Computed values

compound & space group & theory & result \\
\hline
C3H3AgN2O3S & P21/c & HSE06 & calculated E$_g$ (direct) 5.11 eV; calculated band gap with SOC 4.91 eV \\
Rb2PbP4O12 & I-4 & HSE06 & calculated E$_g$ (direct) 6.81 eV; calculated band gap with SOC 5.62 eV; calculated E$_g$^dir (with SOC) 5.65 eV \\
Cr$_2$AlGaO$_6$ & R3 & HSE06 & calculated E$_g$ (direct) 4.60 eV \\
UInNa$_2$Cl$_8$ & P2/m & HSE06 & calculated E$_g$ (direct) 1.48 eV \\